First-principles data

Crystal & Case & Method & Remark & Result \\
\hline
Mg/Mo co-substituted Pca2₁ ZrO2 (Mg on 3.12% of cation sites, Mo on 3.12% of cation sites) & at zero stress, single quasirandom Zr30MgMoO64 supercell without domain walls, tensor axes: 1 long axis, 3 along P (P = 0 in fluorite) & DFT (LDA) & not checked against measurements & d33 piezoelectric coefficient -3.5 pm/V; d31 piezoelectric coefficient -1.9 pm/V; d32 piezoelectric coefficient -2.8 pm/V; d15 piezoelectric coefficient -2.6 pm/V; d24 piezoelectric coefficient 9.7 pm/V; clamped-film piezoelectric coefficient d33,f along c -5.08 pm/V \\
GaN (wurtzite), Sr content 8.33% and Ge content 8.33% of cation sites & fully relaxed, single Ga40Sr4Ge4N48 SQS, single domain & DFT-HSE06 & the same calculation in r2SCAN+rVV10 missed its lab check & d33 piezoelectric coefficient 3.1 pm/V; d31 piezoelectric coefficient -1.5 pm/V; d15 piezoelectric coefficient -3.9 pm/V; clamped-film piezoelectric coefficient d33,f along c 2.23 pm/V \\
polar orthorhombic HfO2 (space group 29) with a cation-site Ce fraction of 6.25% & at zero stress, single quasirandom Hf30Ce2O64 supercell without domain walls, tensor axes: 1 long axis, 3 along P (P = 0 in fluorite) & r2SCAN+rVV10 & not checked against measurements & d33 piezoelectric coefficient -2.4 pm/V; d31 piezoelectric coefficient -2.4 pm/V; d32 piezoelectric coefficient -1.8 pm/V; d15 piezoelectric coefficient -2.2 pm/V; d24 piezoelectric coefficient 6.7 pm/V; clamped-film piezoelectric coefficient d33,f along c -3.79 pm/V \\
polar orthorhombic (Pca21) ZrO2 with Ti on 6.25% of the cation sites & stress-free, one quasi-random Zr30Ti2O64 cell, single domain, axis 1 the long one and 3 along the polarization as counted from fluorite & DFT (LDA) & not checked against measurements & d33 piezoelectric coefficient -3.5 pm/V; d31 piezoelectric coefficient -2.1 pm/V; d32 piezoelectric coefficient -3.1 pm/V; d15 piezoelectric coefficient -3.5 pm/V; d24 piezoelectric coefficient 9.6 pm/V; clamped-film piezoelectric coefficient d33,f along c -5.22 pm/V \\
wurtzite-phase ZnO & stress-free, single domain & DFT-PBEsol & may be wrong, to judge by measurements & d33 piezoelectric coefficient 11.8 pm/V; d31 piezoelectric coefficient -5.9 pm/V; d15 piezoelectric coefficient -13.8 pm/V; clamped-film piezoelectric coefficient d33,f along c 5.75 pm/V \\
wurtzite AlN with 4.17% of the anions replaced by As & σ = 0, Al48N46As2 supercell, monodomain & DFT-PBEsol & the same calculation in r2SCAN+rVV10 missed its lab check & d33 piezoelectric coefficient 5.5 pm/V; d31 piezoelectric coefficient -2.2 pm/V; d15 piezoelectric coefficient -3.1 pm/V; clamped-film piezoelectric coefficient d33,f along c 4.27 pm/V \\
ZnO (wurtzite), Li content 4.17% and Ga content 4.17% of cation sites & fully relaxed, single Zn44Li2Ga2O48 SQS, single domain & DFT-PBEsol & the same calculation in r2SCAN+rVV10 missed its lab check & d33 piezoelectric coefficient 11.8 pm/V; d31 piezoelectric coefficient -5.9 pm/V; d15 piezoelectric coefficient -13.3 pm/V; clamped-film piezoelectric coefficient d33,f along c 5.95 pm/V \\
GaN (wurtzite), Be content 12.5% and Si content 12.5% of cation sites & fully relaxed, single Ga36Be6Si6N48 SQS, single domain & DFT-HSE06 & the same calculation in r2SCAN+rVV10 missed its lab check & d33 piezoelectric coefficient 1.7 pm/V; d31 piezoelectric coefficient -1.0 pm/V; d15 piezoelectric coefficient -2.2 pm/V; clamped-film piezoelectric coefficient d33,f along c 1.22 pm/V \\
polar orthorhombic HfO2 whose cation sites are 6.25% La and 6.25% Y, with 3.12% of the O sites vacant to compensate & at zero stress, single quasirandom Hf28La2Y2O62 supercell without domain walls, tensor axes: 1 long axis, 3 along P (P = 0 in fluorite) & DFT-PBEsol & not checked against measurements & d33 piezoelectric coefficient -1.7 pm/V; d31 piezoelectric coefficient 2.1 pm/V; d32 piezoelectric coefficient -3.1 pm/V; d15 piezoelectric coefficient 1.0 pm/V; d24 piezoelectric coefficient 14.7 pm/V; clamped-film piezoelectric coefficient d33,f along c -2.17 pm/V \\
AlN (wurtzite), Be content 4.17% and Sn content 4.17% of cation sites & fully relaxed, single Al44Be2Sn2N48 SQS, single domain & DFT-PBEsol & the same calculation in r2SCAN+rVV10 missed its lab check & d33 piezoelectric coefficient 6.1 pm/V; d31 piezoelectric coefficient -2.5 pm/V; d15 piezoelectric coefficient -3.2 pm/V; clamped-film piezoelectric coefficient d33,f along c 4.53 pm/V \\
Ba/Ta co-substituted Pca2₁ ZrO2 (Ba on 3.12% of cation sites, Ta on 6.25% of cation sites) & at zero stress, single quasirandom Zr29Ta2BaO64 supercell without domain walls, tensor axes: 1 long axis, 3 along P (P = 0 in fluorite) & DFT-HSE06 & not checked against measurements & d33 piezoelectric coefficient -1.9 pm/V; d31 piezoelectric coefficient -6.9 pm/V; d32 piezoelectric coefficient -2.1 pm/V; d15 piezoelectric coefficient -4.1 pm/V; d24 piezoelectric coefficient 8.9 pm/V; clamped-film piezoelectric coefficient d33,f along c -4.30 pm/V \\
AlN (wurtzite), Be content 8.33% and Ti content 8.33% of cation sites & fully relaxed, single Al40Be4Ti4N48 SQS, single domain & DFT-HSE06 & the same calculation in r2SCAN+rVV10 missed its lab check & d33 piezoelectric coefficient 7.3 pm/V; d31 piezoelectric coefficient -2.6 pm/V; d15 piezoelectric coefficient -1.8 pm/V; clamped-film piezoelectric coefficient d33,f along c 5.39 pm/V \\
polar orthorhombic (Pca21) Hf0.5Zr0.5O2 with Gd on 3.12% of the cation sites, Ga on 3.12% of the cation sites and compensating vacancies on 1.56% of the O sites & stress-free, one quasi-random Hf15Zr15GdGaO63 cell, single domain, axis 1 the long one and 3 along the polarization as counted from fluorite & DFT-PBEsol & not checked against measurements & d33 piezoelectric coefficient -1.8 pm/V; d31 piezoelectric coefficient -1.7 pm/V; d32 piezoelectric coefficient -2.4 pm/V; d15 piezoelectric coefficient -1.8 pm/V; d24 piezoelectric coefficient 11.0 pm/V; clamped-film piezoelectric coefficient d33,f along c -3.15 pm/V \\
Gd/Ta co-substituted Pca2₁ Hf0.5Zr0.5O2 (Gd on 3.12% of cation sites, Ta on 3.12% of cation sites) & at zero stress, single quasirandom Hf15Zr15GdTaO64 supercell without domain walls, tensor axes: 1 long axis, 3 along P (P = 0 in fluorite) & r2SCAN+rVV10 & not checked against measurements & d33 piezoelectric coefficient -2.5 pm/V; d31 piezoelectric coefficient -2.9 pm/V; d32 piezoelectric coefficient -2.3 pm/V; d15 piezoelectric coefficient -2.8 pm/V; d24 piezoelectric coefficient 7.6 pm/V; clamped-film piezoelectric coefficient d33,f along c -4.18 pm/V \\
La-substituted wurtzite Al0.83Sc0.17N (2.08% cation-site substitution) & fully relaxed, single Al39Sc8LaN48 SQS, single domain & r2SCAN+rVV10 & this method missed its lab check & d33 piezoelectric coefficient 10.7 pm/V; d31 piezoelectric coefficient -4.1 pm/V; d15 piezoelectric coefficient -3.6 pm/V; clamped-film piezoelectric coefficient d33,f along c 6.99 pm/V \\
polar orthorhombic ZrO2 whose cation sites are 6.25% Gd and 3.12% Ge, with 1.56% of the O sites vacant to compensate & at zero stress, single quasirandom Zr29Gd2GeO63 supercell without domain walls, tensor axes: 1 long axis, 3 along P (P = 0 in fluorite) & DFT (LDA) & not checked against measurements; functionals disagree widely & d33 piezoelectric coefficient -3.7 pm/V; clamped-film piezoelectric coefficient d33,f along c -4.75 pm/V \\